r²SCAN gives Ti$_3$MoIr$_2$ (space group Cmmm, no. 65) a 3d orbital population per Ti atom (occupied states) of 2.8, a mean energy of the filled titanium 3d states measured from the Fermi level of -2.62 eV, a 4d orbital population per Mo atom (occupied states) of 5.5, a mean energy of the filled molybdenum 4d states measured from the Fermi level of -2.09 eV, a 5d orbital population per Ir atom (occupied states) of 7.9 and a mean energy of the filled iridium 5d states measured from the Fermi level of -3.86 eV. r²SCAN+rVV10 gives K$_3$Na$_3$GeI$_8$ (space group R$\bar{3}$m, no. 166) a 3p orbital population per K atom (occupied states) of 6.0, a barycentre of the filled part of the K 3p band referenced to the valence band edge E$_v$ of -12.96 eV, a 4s orbital population per Ge atom (occupied states) of 2.0, a barycentre of the filled part of the Ge 4s band referenced to the valence band edge E$_v$ of -6.17 eV, a 4p orbital population per Ge atom (occupied states) of 1.8 and a 5p orbital population per I atom (occupied states) of 5.6. r²SCAN+U predicts that MnSnO(PO$_4$) (space group P$\bar{1}$, no. 2) has a 3d orbital population per Mn atom (occupied states) of 5.2, a barycentre of the filled part of the Mn 3d band referenced to the valence band edge E$_v$ of -2.17 eV, a 5s orbital population per Sn atom (occupied states) of 1.0, a barycentre of the filled part of the Sn 5s band referenced to the valence band edge E$_v$ of -6.39 eV, a 5p orbital population per Sn atom (occupied states) of 1.2 and a barycentre of the filled part of the Sn 5p band referenced to the valence band edge E$_v$ of -4.54 eV. r²SCAN predicts that Rh$_2$TiSb (space group I4/mmm, no. 139) has a 4d orbital population per Rh atom (occupied states) of 8.5, a mean energy of the filled rhodium 4d states measured from the Fermi level of -3.09 eV, a 3d orbital population per Ti atom (occupied states) of 2.9, a mean energy of the filled titanium 3d states measured from the Fermi level of -2.60 eV, a 5s orbital population per Sb atom (occupied states) of 1.5 and a mean energy of the filled antimony 5s states measured from the Fermi level of -11.25 eV.